Calculated properties

At the rev-vdW-DF2 level, gaseous GaC9H21S3, the monomer of Ga2(C3H7S)6 (C3H7S has SMILES CC(C)[S-]) (from the crystal with space group P-1, 1 formula unit per primitive cell, hypothetical packing copied from the Al analogue, an ordered model of a disordered crystal) shows a lowest harmonic wavenumber of 21 cm-1.

According to rev-vdW-DF2, gaseous Al(acac)3 (from the crystal with space group P21/c, 4 formula units per primitive cell) has a lowest harmonic wavenumber of 13 cm-1.